DFT results

We ran r²SCAN+U on CaLuV2O6 [P21, no. 4] and found that its bulk modulus B is 195 GPa.